Computed values

hydroxylated α-cristobalite SiO2(101) (single silanols, 4.9 OH/nm²), reaction Zn-O-H* + ZrCl4 → Zn-O-ZrCl3* + HCl (next cycle's ligand exchange; following O-H* + ZnMe2 → O-ZnMe* + CH4 and then O-ZnMe* + H2O → O-Zn(OH)* + CH4; the grafted Zn is bonded to one O and one OH of the surface), simulation cell of area 1.63 nm²
functional: rev-vdW-DF2//r²SCAN+rVV10
remark: not checked against measurements
binding energy of the reactant to the surface (negative if bound): -1.53 eV
reaction energy after byproduct desorption, relative to the separated reactants: -0.32 eV
ΔE_rxn (separated reactants → separated products, best site found): -0.36 eV
energy of the adsorbed products relative to the separated reactants, prior to desorption: -0.74 eV
volatile by-product desorption energy: 0.43 eV

adsorbate-free Si(100) reconstructed p(2×2) with buckled dimers, reaction HfCl4 → HfCl3* + Cl* (dissociative adsorption), surface supercell of 1.18 nm²
functional: r²SCAN+rVV10
remark: not checked against measurements; a more strongly bound state lies off this path
E_ads of the unreacted molecule (negative = bound): -1.26 eV